We ran r2SCAN with HSE06 band edges on Pt on Zn's site in zinc-blende ZnSe (F-43m) (in the growth that favours it most, with chemical potentials relative to the elements of -0.21 eV for Pt and -1.12 eV for Zn) (remark: not checked against measurements) and found that its formation energy with Fermi level at valence band top (charge +2) is 1.37 eV, its formation energy with Fermi level at valence band top (charge +1) is 1.33 eV, its formation energy with Fermi level at valence band top (charge 0) is 1.99 eV, its formation energy with Fermi level at valence band top (charge -1) is 3.69 eV, its formation energy with Fermi level at valence band top (charge -2) is 5.87 eV and its formation energy with Fermi level in mid gap is 1.99 eV.
We ran r2SCAN+rVV10 with HSE06 band edges on gadolinium at the aluminum position in ordered Ga$_{0.5}$Al$_{0.5}$Sb (#115) (ordered alloy, at the chemical-potential limit that minimizes the defect formation energy, μ_Gd = -2.44 eV and μ_Al = -0.1 eV referenced to the elements) (remark: not converged with the cell's size; the guest's 4f shell is frozen; not checked against measurements) and found that its formation energy with Fermi level at valence band top (charge -1) is 3.79 eV.
When an interstitial silver atom in c-boron nitride (at the chemical-potential limit giving the lowest formation energy, Δμ(Ag) = 0 eV (elemental reference)) is calculated with r2SCAN with HSE06 band edges (remark: a lower state may be missing; not converged with the cell's size; the defect may not keep this charge in a larger cell; an unsure finite-size correction; not checked against measurements), the formation energy with Fermi level at valence band top (charge +4) is 16.40 eV.
When Au on Al's site in Ga7AlAs8 (F-43m) (an ordered alloy, in the growth that favours it most, with chemical potentials relative to the elements of 0 eV for Au and -1.17 eV for Al) is calculated with r2SCAN with HSE06 band edges (remark: not checked against measurements), the formation energy with Fermi level at valence band top (charge -1) is 2.05 eV, the formation energy with Fermi level at valence band top (charge -2) is 3.00 eV and the formation energy with Fermi level in mid gap is 1.31 eV.